1. Au10Zn6Ga (#162): r²SCAN d_NN(Au–Zn) 2.64 Å, d_NN(Au–Ga) 2.67 Å, shortest Au–Au distance 2.74 Å